Relaxed structures from a DFT study of Tl on Si's site at the 30° Shockley partial in Si (Fd-3m)

They can include metastable forms and reference structures, such as a clean host or a free molecule. Learned potentials proposed many of the starting structures, and made any amorphous part.

The defect in the dipole's cell (Si575Tl, charge -1), relaxed in r2SCAN:
576
Lattice="20.5541 -18.8822 0.9265 19.5229 18.8822 -0.7957 0 0 15.3992" pbc="T T T"
Si 12.011 9.031 -0.319
Si 27.555 9.823 -0.265
Si 16.498 5.896 -0.151
Si 25.379 6.668 -0.176
Si 25.354 9.017 -0.185
Si 14.245 9.813 -0.203
Si 14.262 12.18 -0.181
Si 16.546 3.543 -0.085
Si 23.225 3.529 -0.073
Si 23.17 5.881 -0.126
Si 18.725 6.67 -0.123
Si 18.707 9.026 -0.138
Si 20.931 9.806 -0.134
Si 20.939 12.162 -0.105
Si 23.159 12.946 -0.131
Si 16.503 12.955 -0.116
Si 23.194 15.301 -0.065
Si 21.017 2.74 -0.047
Si 16.561 15.313 -0.042
Si 18.803 16.106 -0.017
Si 12.378 -0.411 0.14
Si 18.912 -0.396 0.081
Si 14.55 0.391 0.067
Si 21.117 0.387 0.061
Si 12.421 -2.778 0.266
Si 25.756 -2.749 0.252
Si 28.09 -6.66 0.403
Si 10.286 -6.036 0.435
Si 10.283 -3.728 0.436
Si 30.329 -3.443 0.444
Si 30.325 -5.835 0.503
Si 8.046 -6.728 0.555
Si 5.88 -2.78 0.67
Si 32.599 -2.715 0.829
Si 5.955 -0.401 0.848
Si 3.791 0.395 0.936
Si 39.552 -0.409 1.067
Si 37.362 0.399 1.12
Si 4.072 2.744 1.155
Si 6.336 3.526 1.241
Si 32.822 -0.374 1.282
Si 6.382 5.892 1.318
Si 33.115 3.609 1.433
Si 33.133 5.948 1.479
Si 8.632 6.647 1.516
Si 28.697 6.716 1.607
Si 28.677 9.054 1.627
Si 10.892 9.842 1.573
Si 9.186 -0.626 1.717
Si 10.951 2.694 1.682
Si 30.907 2.875 1.65
Si 13.138 5.881 1.681
Si 26.503 5.894 1.736
Si 15.362 9.034 1.739
Si 13.174 3.518 1.763
Si 26.546 3.541 1.787
Si 19.842 5.882 1.81
Si 15.368 6.673 1.76
Si 22.059 6.664 1.8
Si 22.036 9.016 1.788
Si 17.593 9.811 1.785
Si 24.25 9.798 1.751
Si 24.254 12.146 1.776
Si 17.608 12.171 1.813
Si 19.838 12.953 1.829
Si 28.83 -0.378 1.943
Si 24.477 0.389 1.938
Si 24.349 2.743 1.851
Si 17.675 2.753 1.859
Si 19.895 3.529 1.867
Si 19.888 15.31 1.902
Si 22.113 16.105 1.884
Si 15.595 -0.399 2.041
Si 22.271 -0.401 1.976
Si 11.246 0.367 2.038
Si 17.797 0.404 1.997
Si 17.966 -16.114 2.096
Si 20.193 -15.319 2.079
Si 20.175 -3.534 2.114
Si 15.725 -2.754 2.127
Si 22.394 -2.754 2.119
Si 20.242 -12.961 2.151
Si 15.822 -12.157 2.205
Si 22.475 -12.181 2.168
Si 15.82 -9.807 2.23
Si 22.485 -9.818 2.179
Si 18.041 -9.029 2.198
Si 24.724 -9.044 2.245
Si 18.017 -6.675 2.182
Si 24.708 -6.681 2.223
Si 13.57 -5.906 2.241
Si 20.236 -5.892 2.175
Si 13.526 -3.552 2.191
Si 26.901 -3.528 2.219
Si 11.373 -9.066 2.341
Si 26.94 -5.892 2.301
Si 9.17 -2.885 2.328
Si 29.125 -2.705 2.299
Si 30.89 0.615 2.261
Si 29.223 -9.851 2.394
Si 11.374 -6.728 2.37
Si 31.454 -6.657 2.462
Si 6.942 -5.959 2.5
Si 6.962 -3.621 2.547
Si 33.702 -5.903 2.661
Si 33.746 -3.539 2.736
Si 7.256 0.363 2.697
Si 36.014 -2.772 2.817
Si 2.718 -0.409 2.859
Si 0.526 0.398 2.912
Si 36.29 -0.418 3.038
Si 34.125 0.383 3.131
Si 7.477 2.704 3.152
Si 34.2 2.764 3.308
Si 32.023 6.715 3.422
Si 9.748 3.433 3.537
Si 29.79 3.716 3.541
Si 9.754 5.826 3.478
Si 29.785 6.024 3.542
Si 11.997 9.032 3.533
Si 11.989 6.65 3.578
Si 27.579 9.808 3.584
Si 14.317 2.737 3.729
Si 27.652 2.768 3.713
Si 16.494 5.887 3.7
Si 23.182 5.882 3.722
Si 18.721 6.667 3.728
Si 25.392 6.673 3.67
Si 18.707 9.024 3.712
Si 25.366 9.023 3.664
Si 14.234 9.817 3.651
Si 20.93 9.807 3.716
Si 14.253 12.186 3.675
Si 20.945 12.165 3.743
Si 23.168 12.95 3.717
Si 16.496 12.956 3.741
Si 27.695 0.401 3.839
Si 21.026 2.744 3.8
Si 16.542 3.529 3.767
Si 23.235 3.529 3.774
Si 16.548 15.315 3.818
Si 23.215 15.307 3.78
Si 18.788 16.107 3.84
Si 18.949 -0.376 3.909
Si 25.524 -0.4 3.912
Si 14.439 0.387 3.949
Si 21.16 0.392 3.898
Si 21.277 -16.117 3.996
Si 16.883 -15.313 4.045
Si 23.529 -15.347 4.006
Si 19.047 -2.722 4.014
Si 12.226 -0.429 4.047
Si 16.918 -12.956 4.112
Si 23.587 -13 4.081
Si 19.138 -12.171 4.086
Si 19.15 -9.814 4.123
Si 14.684 -9.03 4.15
Si 21.384 -9.044 4.089
Si 21.35 -6.681 4.112
Si 16.906 -5.894 4.11
Si 23.575 -5.9 4.133
Si 16.848 -3.539 4.051
Si 23.523 -3.543 4.067
Si 12.416 -2.775 4.123
Si 25.743 -2.747 4.107
Si 25.822 -12.189 4.158
Si 12.488 -9.836 4.234
Si 25.883 -9.818 4.169
Si 14.692 -6.68 4.153
Si 28.113 -9.041 4.285
Si 28.094 -6.66 4.252
Si 10.245 -5.916 4.292
Si 30.331 -5.84 4.348
Si 10.226 -3.555 4.299
Si 30.345 -3.452 4.286
Si 8.046 -6.728 4.407
Si 5.919 -2.794 4.513
Si 6.132 -0.432 4.637
Si 32.628 -2.736 4.657
Si 3.925 0.389 4.746
Si 30.934 0.611 4.716
Si 32.983 -0.408 5.026
Si 39.493 -0.407 4.958
Si 37.299 0.396 5.022
Si 4.083 2.753 5.004
Si 6.346 3.519 5.077
Si 6.385 5.888 5.16
Si 33.131 3.611 5.254
Si 33.138 5.949 5.322
Si 30.931 2.864 5.371
Si 8.631 6.647 5.363
Si 10.878 9.843 5.43
Si 10.922 2.681 5.546
Si 13.127 5.87 5.534
Si 28.696 6.721 5.506
Si 28.684 9.058 5.504
Si 13.158 3.502 5.616
Si 26.543 3.548 5.637
Si 26.5 5.899 5.593
Si 15.361 6.663 5.609
Si 22.062 6.663 5.646
Si 15.357 9.026 5.585
Si 22.037 9.016 5.636
Si 17.59 9.806 5.633
Si 24.252 9.796 5.599
Si 24.25 12.144 5.629
Si 28.988 -0.357 5.691
Si 17.683 2.749 5.709
Si 24.345 2.747 5.709
Si 19.9 3.529 5.714
Si 19.845 5.882 5.658
Si 17.611 12.165 5.659
Si 19.841 12.952 5.676
Si 19.895 15.309 5.744
Si 22.123 16.107 5.724
Si 15.632 -0.4 5.846
Si 17.827 0.398 5.824
Si 24.445 0.395 5.833
Si 20.183 -15.312 5.935
Si 22.569 -9.874 5.914
Si 20.16 -3.504 5.942
Si 22.248 -0.399 5.854
Si 17.954 -16.117 5.956
Si 20.238 -12.953 6.007
Si 22.487 -12.2 5.988
Si 17.993 -9.035 6.035
Si 18.02 -6.676 6.038
Si 20.224 -5.842 6.011
Si 13.535 -3.557 6.04
Si 15.732 -2.754 5.969
Si 22.391 -2.75 5.972
Si 11.09 0.348 5.987
Si 15.823 -12.155 6.05
Si 15.789 -9.803 6.057
Si 24.75 -9.045 6.063
Si 24.707 -6.676 6.075
Si 13.577 -5.91 6.085
Si 26.942 -5.882 6.146
Si 26.918 -3.511 6.065
Si 29.153 -2.691 6.133
Si 11.383 -9.069 6.173
Si 11.379 -6.732 6.171
Si 29.206 -9.852 6.251
Si 31.445 -6.656 6.317
Si 9.144 -2.875 6.306
Si 6.936 -5.961 6.354
Si 6.944 -3.624 6.425
Si 33.69 -5.897 6.52
Si 33.73 -3.529 6.603
Si 35.993 -2.764 6.677
Si 2.777 -0.407 6.657
Si 0.586 0.402 6.722
Si 7.091 0.393 6.651
Si 36.151 -0.4 6.934
Si 9.141 -0.622 6.961
Si 33.937 0.409 7.043
Si 7.447 2.724 7.022
Si 34.145 2.766 7.166
Si 9.745 5.832 7.331
Si 32.032 6.718 7.272
Si 9.732 3.443 7.393
Si 29.855 3.55 7.379
Si 29.834 5.909 7.386
Si 11.984 6.651 7.429
Si 11.996 9.031 7.381
Si 27.565 9.823 7.434
Si 16.499 5.891 7.548
Si 25.382 6.67 7.523
Si 25.361 9.018 7.514
Si 14.234 9.812 7.497
Si 14.259 12.179 7.519
Si 27.859 0.432 7.631
Si 14.331 2.737 7.574
Si 27.666 2.774 7.555
Si 16.549 3.535 7.614
Si 23.227 3.53 7.627
Si 23.173 5.882 7.574
Si 18.725 6.668 7.576
Si 18.708 9.025 7.561
Si 20.931 9.806 7.565
Si 20.94 12.163 7.594
Si 23.159 12.948 7.568
Si 16.501 12.954 7.584
Si 23.194 15.304 7.634
Si 25.649 -0.377 7.73
Si 21.019 2.741 7.652
Si 16.559 15.313 7.658
Si 18.802 16.107 7.683
Si 21.29 -16.111 7.84
Si 12.38 -0.412 7.84
Si 18.912 -0.394 7.782
Si 14.552 0.39 7.767
Si 21.119 0.387 7.76
Si 16.841 -15.341 7.899
Si 23.531 -15.317 7.864
Si 23.579 -12.956 7.94
Si 19.091 -12.201 7.937
Si 21.351 -6.499 7.948
Si 16.842 -3.537 7.904
Si 23.558 -3.505 7.914
Si 19.049 -2.744 7.879
Si 16.887 -12.995 7.963
Si 25.824 -12.193 8.006
Si 18.979 -9.876 7.966
Si 25.839 -9.824 8.029
Si 14.703 -9.034 8.015
Tl 21.368 -9.033 7.976
Si 14.684 -6.684 8.008
Si 16.895 -5.891 7.957
Si 23.59 -5.848 7.98
Si 12.424 -2.78 7.965
Si 25.775 -2.719 7.953
Si 12.49 -9.817 8.094
Si 28.079 -9.043 8.147
Si 28.084 -6.661 8.102
Si 10.289 -6.037 8.134
Si 10.286 -3.728 8.135
Si 30.327 -3.445 8.143
Si 30.319 -5.837 8.203
Si 8.049 -6.728 8.254
Si 5.878 -2.776 8.37
Si 32.597 -2.72 8.53
Si 5.952 -0.395 8.549
Si 3.788 0.407 8.641
Si 39.552 -0.408 8.766
Si 37.361 0.397 8.82
Si 4.064 2.761 8.864
Si 6.332 3.53 8.944
Si 32.818 -0.381 8.985
Si 6.377 5.895 9.02
Si 33.112 3.606 9.133
Si 33.131 5.946 9.181
Si 8.626 6.649 9.218
Si 28.7 6.717 9.308
Si 28.685 9.055 9.33
Si 10.878 9.841 9.277
Si 9.186 -0.626 9.416
Si 10.95 2.694 9.379
Si 30.905 2.874 9.352
Si 13.136 5.881 9.379
Si 26.505 5.897 9.436
Si 15.359 9.032 9.435
Si 24.253 9.797 9.449
Si 13.173 3.517 9.461
Si 26.549 3.545 9.487
Si 19.843 5.881 9.51
Si 15.367 6.671 9.457
Si 22.06 6.664 9.499
Si 22.038 9.016 9.486
Si 17.591 9.811 9.482
Si 24.255 12.146 9.474
Si 17.607 12.17 9.512
Si 19.837 12.953 9.528
Si 28.83 -0.377 9.642
Si 24.48 0.395 9.638
Si 17.678 2.748 9.562
Si 24.351 2.747 9.552
Si 19.897 3.527 9.567
Si 19.887 15.31 9.6
Si 22.113 16.105 9.583
Si 15.597 -0.399 9.741
Si 22.274 -0.397 9.678
Si 11.246 0.367 9.736
Si 17.8 0.397 9.704
Si 17.965 -16.116 9.795
Si 20.192 -15.311 9.779
Si 20.244 -12.952 9.847
Si 20.163 -3.503 9.836
Si 15.727 -2.753 9.827
Si 22.395 -2.749 9.817
Si 15.817 -12.158 9.904
Si 22.492 -12.201 9.9
Si 17.991 -9.036 9.901
Si 18.023 -6.677 9.874
Si 24.702 -6.682 9.919
Si 13.572 -5.907 9.942
Si 20.227 -5.842 9.877
Si 13.529 -3.553 9.892
Si 26.904 -3.525 9.919
Si 22.577 -9.874 10.034
Si 15.786 -9.805 9.952
Si 11.383 -9.066 10.048
Si 24.757 -9.05 9.979
Si 26.934 -5.892 10
Si 9.171 -2.886 10.026
Si 29.127 -2.704 10.001
Si 30.89 0.614 9.964
Si 29.203 -9.85 10.102
Si 11.376 -6.728 10.071
Si 31.45 -6.658 10.162
Si 6.943 -5.96 10.198
Si 6.963 -3.622 10.244
Si 33.699 -5.905 10.361
Si 33.745 -3.541 10.437
Si 7.257 0.363 10.397
Si 36.012 -2.773 10.517
Si 2.718 -0.409 10.56
Si 0.526 0.398 10.612
Si 36.29 -0.418 10.738
Si 34.125 0.383 10.83
Si 7.478 2.704 10.851
Si 34.2 2.764 11.007
Si 32.023 6.716 11.125
Si 9.748 3.433 11.236
Si 29.79 3.716 11.244
Si 9.754 5.825 11.177
Si 29.785 6.024 11.245
Si 11.996 9.032 11.231
Si 11.989 6.65 11.277
Si 14.234 9.816 11.348
Si 27.579 9.808 11.284
Si 14.317 2.737 11.427
Si 27.652 2.768 11.414
Si 16.494 5.887 11.398
Si 23.182 5.882 11.422
Si 18.721 6.666 11.426
Si 25.392 6.673 11.37
Si 18.707 9.024 11.409
Si 25.366 9.023 11.363
Si 20.93 9.807 11.413
Si 14.254 12.185 11.374
Si 20.945 12.164 11.441
Si 23.168 12.948 11.414
Si 16.496 12.956 11.44
Si 27.695 0.401 11.539
Si 21.026 2.745 11.501
Si 16.542 3.53 11.466
Si 23.234 3.529 11.475
Si 16.548 15.315 11.517
Si 23.216 15.305 11.478
Si 18.788 16.106 11.539
Si 18.949 -0.375 11.629
Si 25.524 -0.399 11.612
Si 14.439 0.387 11.648
Si 21.16 0.393 11.599
Si 21.277 -16.117 11.696
Si 16.884 -15.313 11.743
Si 23.529 -15.347 11.737
Si 19.047 -2.72 11.741
Si 12.226 -0.43 11.746
Si 16.918 -12.956 11.809
Si 23.587 -12.999 11.811
Si 19.139 -12.171 11.783
Si 19.15 -9.814 11.803
Si 21.385 -9.044 11.85
Si 21.351 -6.681 11.793
Si 16.907 -5.894 11.799
Si 23.575 -5.9 11.83
Si 16.849 -3.538 11.753
Si 23.523 -3.542 11.764
Si 12.416 -2.776 11.822
Si 25.743 -2.747 11.805
Si 25.822 -12.19 11.866
Si 25.885 -9.818 11.9
Si 14.684 -9.029 11.878
Si 14.693 -6.679 11.857
Si 12.488 -9.835 11.954
Si 28.113 -9.041 12.016
Si 28.095 -6.66 11.952
Si 10.245 -5.917 11.992
Si 30.332 -5.839 12.049
Si 10.226 -3.556 11.999
Si 30.346 -3.451 11.988
Si 8.046 -6.728 12.106
Si 5.921 -2.799 12.212
Si 6.137 -0.439 12.336
Si 32.629 -2.733 12.359
Si 3.929 0.377 12.449
Si 30.935 0.611 12.419
Si 32.987 -0.403 12.728
Si 39.493 -0.408 12.657
Si 37.3 0.397 12.722
Si 4.092 2.734 12.713
Si 6.351 3.515 12.78
Si 6.39 5.884 12.862
Si 33.134 3.613 12.954
Si 33.14 5.951 13.024
Si 30.933 2.864 13.073
Si 8.637 6.644 13.066
Si 10.891 9.843 13.135
Si 10.923 2.68 13.244
Si 13.129 5.87 13.232
Si 28.693 6.72 13.207
Si 28.677 9.057 13.209
Si 13.159 3.502 13.315
Si 26.54 3.545 13.338
Si 26.497 5.897 13.294
Si 15.361 6.665 13.307
Si 22.061 6.664 13.345
Si 15.36 9.027 13.282
Si 22.035 9.016 13.334
Si 17.593 9.806 13.33
Si 24.249 9.795 13.298
Si 24.249 12.143 13.328
Si 28.987 -0.359 13.391
Si 24.343 2.743 13.41
Si 17.68 2.756 13.412
Si 19.898 3.53 13.415
Si 19.844 5.884 13.357
Si 17.612 12.165 13.358
Si 19.841 12.95 13.375
Si 19.894 15.306 13.443
Si 22.122 16.098 13.423
Si 15.631 -0.399 13.547
Si 17.822 0.407 13.53
Si 24.442 0.389 13.533
Si 20.185 -15.318 13.635
Si 22.245 -0.402 13.555
Si 17.956 -16.115 13.654
Si 20.238 -12.96 13.702
Si 15.827 -12.154 13.748
Si 22.471 -12.177 13.72
Si 18.042 -9.029 13.736
Si 18.016 -6.674 13.73
Si 20.234 -5.893 13.715
Si 13.533 -3.555 13.742
Si 20.172 -3.535 13.664
Si 15.73 -2.754 13.67
Si 22.389 -2.755 13.67
Si 11.09 0.348 13.686
Si 15.821 -9.804 13.778
Si 22.485 -9.813 13.767
Si 24.726 -9.037 13.796
Si 24.715 -6.673 13.77
Si 13.576 -5.908 13.785
Si 26.95 -5.881 13.846
Si 26.917 -3.513 13.763
Si 29.153 -2.691 13.834
Si 11.373 -9.069 13.88
Si 11.378 -6.732 13.873
Si 29.224 -9.854 13.96
Si 31.449 -6.655 14.017
Si 9.144 -2.876 14.005
Si 6.936 -5.963 14.053
Si 6.945 -3.627 14.124
Si 33.694 -5.896 14.22
Si 33.732 -3.528 14.303
Si 35.995 -2.763 14.377
Si 2.777 -0.418 14.356
Si 0.587 0.396 14.421
Si 7.093 0.389 14.351
Si 36.154 -0.4 14.634
Si 9.143 -0.624 14.661
Si 33.946 0.422 14.743
Si 7.454 2.719 14.722
Si 34.16 2.784 14.865
Si 9.752 5.829 15.031
Si 32.029 6.716 14.971
Si 9.736 3.44 15.093
Si 29.85 3.544 15.078
Si 29.83 5.905 15.086
Si 11.99 6.651 15.129
Si 27.848 0.417 15.332
Si 14.33 2.738 15.274
Si 27.66 2.763 15.256
Si 25.635 -0.398 15.43
Si 21.292 -16.118 15.539
Si 16.863 -15.316 15.599
Si 23.534 -15.33 15.562
Si 23.583 -12.969 15.639
Si 19.134 -12.173 15.636
Si 16.84 -3.539 15.604
Si 23.529 -3.538 15.613
Si 19.048 -2.75 15.579
Si 16.91 -12.957 15.662
Si 25.826 -12.195 15.706
Si 19.145 -9.814 15.663
Si 25.85 -9.823 15.731
Si 14.707 -9.034 15.714
Si 21.373 -9.035 15.67
Si 14.684 -6.684 15.708
Si 21.352 -6.676 15.652
Si 16.896 -5.894 15.656
Si 23.581 -5.897 15.68
Si 12.491 -9.819 15.794
Si 28.092 -9.042 15.848
